HSE06 run on 4H-SiC (P63mc), interstitial N, 4H polytype, charge 0, spin 1/2, about Cs symmetry, nucleus: Si with 4 C at 1.87 to 1.89 Å, 3.09 Å from the atom with the most spin (remark: the isotropic part lacks core polarization) finished: ²⁹Si isotropic hyperfine coupling constant = -8.57 MHz, A_dip(²⁹Si) (A∥ = A_iso + 2A_dip) = -0.69 MHz